First-principles data

With r²SCAN, we obtain for Y2HfPt2 (space group #127) a density of states at the Fermi level with spin-orbit coupling of 0.78 per eV per atom and a cohesive energy with SOC of 5.91 eV atom⁻¹. With r²SCAN, we obtain for PdPtSb4 (space group P21/c) a density of states at the Fermi level with spin-orbit coupling of 0.18 per eV per atom. With r²SCAN, we obtain for ScTi2NiIr2Al3 (space group #38) a density of states at the Fermi level with spin-orbit coupling of 0.57 per eV per atom and a cohesive energy with SOC of 5.45 eV atom⁻¹. Calculations on Y3Mg4Au4 (space group #71) with r²SCAN yield a density of states at the Fermi level with spin-orbit coupling of 0.66 per eV per atom. With r²SCAN, we obtain for Cu6GaSn (space group #25) a density of states at the Fermi level with spin-orbit coupling of 0.28 per eV per atom. Calculations on Sr3Pt7Zn2 (space group #166) with r²SCAN yield a density of states at the Fermi level with spin-orbit coupling of 0.50 per eV per atom. Calculations on CaGaBi2 (space group #129) with r2SCAN+rVV10 yield a density of states at the Fermi level with spin-orbit coupling of 0.40 per eV per atom. With r²SCAN, we obtain for Y4Pt3 (space group #148) a density of states at the Fermi level with spin-orbit coupling of 0.49 per eV per atom and a cohesive energy with SOC of 5.69 eV atom⁻¹. Calculations on Au2PdIn (space group F-43m) with r²SCAN yield a density of states at the Fermi level with spin-orbit coupling of 0.32 per eV per atom. Calculations on Tl3SbO7 (space group #63) with r²SCAN yield a density of states at the Fermi level with spin-orbit coupling of 0.03 per eV per atom. Calculations on TiIrSn (space group #62) with r²SCAN yield a density of states at the Fermi level with spin-orbit coupling of 0.56 per eV per atom. With r²SCAN, we obtain for Ru2Rh6Pt (space group #12) a density of states at the Fermi level with spin-orbit coupling of 1.08 per eV per atom and a cohesive energy with SOC of 5.43 eV atom⁻¹.